DFT results

With r2SCAN, we obtain for MgAu$_7$ in Fm$\bar{3}$m a nearest-neighbour spacing d(Au–Au) of 2.91 Å and a Mg–Au nearest-neighbor distance of 2.91 Å. With r2SCAN+U, we obtain for Mg$_{30}$ZnFeO$_{32}$ in P4/mmm a Mg–O nearest-neighbor distance of 2.05 Å, a Fe–O nearest-neighbor distance of 2.08 Å and a Zn–O nearest-neighbor distance of 2.13 Å. With r2SCAN, we obtain for CaAl$_2$SiN$_4$ in Pmn2$_1$ a Si–N nearest-neighbor distance of 1.73 Å, an Al–N nearest-neighbor distance of 1.87 Å and a Ca–N nearest-neighbor distance of 2.27 Å. Calculations on YMgIr in Pnma with r2SCAN yield a Mg–Ir nearest-neighbor distance of 2.72 Å and an Y–Ir nearest-neighbor distance of 2.92 Å. With r2SCAN, we obtain for LiPbClF$_2$ in Cmcm a Li–F nearest-neighbor distance of 1.91 Å, a Pb–F nearest-neighbor distance of 2.47 Å and a Li–Cl nearest-neighbor distance of 3.09 Å. With r2SCAN+rVV10, we obtain for C10H8Cl2CuN2 in C2/c a H–C nearest-neighbor distance of 1.08 Å, a N–C nearest-neighbor distance of 1.33 Å, a N–Cu nearest-neighbor distance of 2.02 Å and a Cu–Cl nearest-neighbor distance of 2.27 Å. Calculations on CaSc$_2$Ga$_3$ in P4/mmm with r2SCAN yield a Sc–Ga nearest-neighbor distance of 2.88 Å and a Ca–Ga nearest-neighbor distance of 3.14 Å. With r2SCAN+rVV10, we obtain for RbDyS$_2$ in R$\bar{3}$m a Dy–S nearest-neighbor distance of 2.76 Å and a Rb–S nearest-neighbor distance of 3.30 Å. Calculations on Ca2CeF8 in C2/m with r2SCAN yield a Ce–F nearest-neighbor distance of 2.17 Å and a Ca–F nearest-neighbor distance of 2.21 Å. Calculations on Ca3Pt4Cd8 in Fm-3m with r2SCAN yield a Pt–Cd nearest-neighbor distance of 2.77 Å and a Ca–Pt nearest-neighbor distance of 2.87 Å. Calculations on MnCoZn in P3m1 with r2SCAN yield a Co–Zn nearest-neighbor distance of 2.52 Å and a Mn–Co nearest-neighbor distance of 2.52 Å. With r2SCAN, we obtain for Ca$_3$Pt$_8$Sb in R3m a nearest-neighbour spacing d(Pt–Pt) of 2.67 Å, a Pt–Sb nearest-neighbor distance of 2.75 Å and a Ca–Pt nearest-neighbor distance of 3.03 Å. Calculations on Li2PdI6 in P-31m with r2SCAN+rVV10 yield a Pd–I nearest-neighbor distance of 2.71 Å and a Li–I nearest-neighbor distance of 2.90 Å. With r2SCAN+U, we obtain for BeFe$_2$PaO$_6$ in P1 a Be–O nearest-neighbor distance of 1.60 Å, a Fe–O nearest-neighbor distance of 1.92 Å and a Pa–O nearest-neighbor distance of 2.12 Å. With r2SCAN, we obtain for NaSc2PaS6 in R3 a Sc–S nearest-neighbor distance of 2.55 Å, a Pa–S nearest-neighbor distance of 2.64 Å and a Na–S nearest-neighbor distance of 2.78 Å. With r2SCAN, we obtain for Pd$_9$SnGe$_2$ in P4/mmm a Pd–Ge nearest-neighbor distance of 2.74 Å, a nearest-neighbour spacing d(Pd–Pd) of 2.75 Å and a Pd–Sn nearest-neighbor distance of 2.78 Å. Calculations on MnHfTiO$_6$ in P4$_2$nm with r2SCAN+U yield a Mn–O nearest-neighbor distance of 1.90 Å, a Ti–O nearest-neighbor distance of 1.96 Å and a Hf–O nearest-neighbor distance of 2.06 Å. With r2SCAN+rVV10, we obtain for Fr$_2$RbYCl$_6$ in Fm$\bar{3}$m an Y–Cl nearest-neighbor distance of 2.62 Å, a Rb–Cl nearest-neighbor distance of 3.05 Å and a Fr–Cl nearest-neighbor distance of 4.01 Å. With r2SCAN, we obtain for YSbS in P4/nmm an Y–S nearest-neighbor distance of 2.75 Å and a nearest-neighbour spacing d(Sb–Sb) of 2.88 Å. Calculations on LaPd$_3$Ga$_4$ in P4/mmm with r2SCAN yield a Pd–Ga nearest-neighbor distance of 2.53 Å and a La–Pd nearest-neighbor distance of 3.33 Å. Calculations on C$_{24}$H$_{22}$N$_8$O$_8$Zn in P$\bar{1}$ with r2SCAN+rVV10 yield a Zn–N nearest-neighbor distance of 2.08 Å. Calculations on La$_2$MgRh$_3$P$_4$ in P$\bar{4}$m2 with r2SCAN yield a Rh–P nearest-neighbor distance of 2.35 Å, a Mg–P nearest-neighbor distance of 2.56 Å and a La–P nearest-neighbor distance of 3.15 Å. With r2SCAN+rVV10, we obtain for Tl$_6$SI$_4$ in P4/mnc a Tl–S nearest-neighbor distance of 2.89 Å and a Tl–I nearest-neighbor distance of 3.45 Å. Calculations on Cu$_3$Sn in Pm$\bar{3}$m with r2SCAN yield a nearest-neighbour spacing d(Cu–Cu) of 2.71 Å and a Cu–Sn nearest-neighbor distance of 2.71 Å. With r2SCAN, we obtain for RbCN3O6 in P21/c a N–O nearest-neighbor distance of 1.23 Å, a C–N nearest-neighbor distance of 1.39 Å and a Rb–O nearest-neighbor distance of 2.92 Å. Calculations on PtSi$_{64}$ in P$\bar{4}$3m with r2SCAN yield a nearest-neighbour spacing d(Si–Si) of 2.33 Å and a Pt–Si nearest-neighbor distance of 2.47 Å. Calculations on RhSF in P2$_1$/c with r2SCAN yield a Rh–F nearest-neighbor distance of 2.18 Å and a Rh–S nearest-neighbor distance of 2.22 Å. With r2SCAN, we obtain for CsSbBrF$_3$ in P$\bar{1}$ a Sb–F nearest-neighbor distance of 1.95 Å, a Cs–F nearest-neighbor distance of 3.00 Å and a Sb–Br nearest-neighbor distance of 3.07 Å. Calculations on Ba$_2$CePaO$_6$ in Fm$\bar{3}$m with r2SCAN yield a Pa–O nearest-neighbor distance of 2.17 Å, a Ce–O nearest-neighbor distance of 2.33 Å and a Ba–O nearest-neighbor distance of 3.18 Å. Calculations on NaBaCuO$_2$ in P2/c with r2SCAN yield a Cu–O nearest-neighbor distance of 1.81 Å, a Na–O nearest-neighbor distance of 2.42 Å and a Ba–O nearest-neighbor distance of 2.72 Å. With r2SCAN, we obtain for Zr$_3$Ir$_2$Zn in P4/mmm a Zr–Ir nearest-neighbor distance of 2.84 Å and a Zr–Zn nearest-neighbor distance of 2.89 Å. With r2SCAN+rVV10, we obtain for Ba$_{11}$Nb$_6$S$_{28}$ in P1 a nearest-neighbour spacing d(S–S) of 2.09 Å, a Nb–S nearest-neighbor distance of 2.24 Å and a Ba–S nearest-neighbor distance of 3.05 Å.